Hg3SeS2 [No. 9], holes / r2SCAN with spin–orbit coupling (remark: The undoped crystal's own electrons and holes change the coefficient by 10 μV/K or more up to 10¹⁹ per cm³ at 300 K, up to 10²⁰ at 600 K and up to 10²⁰ at 900 K, and the second set's often at heavier doping and lower temperature too. Those values, of which some even have their sign reversed, hang on the overlap, and on giving electrons and holes the same relaxation time. r2SCAN can close a real gap) / thermopower at 900 K for a doping level of 1e+18 cm⁻³ -29 μV/K / thermopower at 900 K for a doping level of 1e+19 cm⁻³ -3 μV/K / thermopower at 900 K for a doping level of 1e+20 cm⁻³ 179 μV/K / thermopower at 900 K for a doping level of 1e+21 cm⁻³ 127 μV/K
Cs2Pt3O8 [No. 12] / DFT-r2SCAN / F_vib including zero-point energy at 50 K 62 meV per atom / F_vib including zero-point energy at 100 K 59 meV per atom / F_vib including zero-point energy at 200 K 45 meV per atom / F_vib including zero-point energy at 298 K 25 meV per atom / F_vib including zero-point energy at 600 K -75 meV per atom / F_vib including zero-point energy at 1000 K -264 meV per atom